{"formula": "brucite MgH2O2", "sg": "P-3m1", "xc": "r2SCAN+rVV10", "m_e* [m_e]": 0.45}
{"formula": "Al3InO8Zn2", "sg": "#8", "xc": "GGA-PBE", "m_e* [m_e]": 0.28}
{"formula": "trigonal LiNbO3", "case": "uniaxial strain ∥ [1-100]: -3%", "xc": "GGA-PBEsol", "m_e* [m_e]": 1.11}
{"formula": "InAlP2", "sg": "R3m", "case": "-2.4% uniaxial strain along [11-20]", "xc": "r2SCAN+rVV10", "m_e* [m_e]": 0.36}
{"formula": "GaNaTe2", "sg": "#122", "case": "in the AgGaTe2 lattice", "xc": "GGA-PBEsol", "m_e* [m_e]": 0.23}
{"formula": "Li2TaNbO6", "sg": "R3", "xc": "GLLB-SC", "remark": "doubtful", "m_e* [m_e]": 1.56}
{"formula": "La3NbO7", "sg": "#63", "case": "uniaxial strain ∥ [100]: +2.4%", "xc": "GGA-PBEsol", "remark": "doubtful", "m_e* [m_e]": 1.54}
{"formula": "Br2H8N4Zn", "sg": "#12", "case": "(001) biaxial strain, ε_∥ = +2%, ε_⊥ = 0", "xc": "r2SCAN meta-GGA", "m_e* [m_e]": 0.60}
{"formula": "ordered AlP0.6As0.4", "sg": "#119", "xc": "PW91", "remark": "doubtful", "m_e* [m_e]": 0.34}
{"formula": "ordered SnS1.5Se0.5", "sg": "#156", "case": "(0001) biaxial strain, ε = -2.4%", "xc": "PBE+D3(BJ)", "m_e* [m_e]": 0.33}
{"formula": "InLuO3", "sg": "#167", "xc": "GGA-PBEsol", "m_e* [m_e]": 0.26}
{"formula": "ordered Sn0.125Si0.875C", "sg": "#160", "xc": "GFN1-xTB (tight binding)", "m_e* [m_e]": 0.73}
{"formula": "Be2C", "sg": "#225", "xc": "TPSS", "m_e* [m_e]": 0.29}
{"formula": "AgBr2Cu", "sg": "#156", "xc": "PW91", "m_e* [m_e]": 0.14}
{"formula": "I3KMn", "sg": "#194", "xc": "GGA-PBE", "m_e* [m_e]": 1.37}
{"formula": "anatase-type O2Sn", "case": "(001) biaxial strain, ε = -1.2%", "xc": "PBE+D3", "m_e* [m_e]": 0.21, "observed": "unstrained O2Sn (P42/mnm): electron mass = 0.3 m_e (density-of-states)"}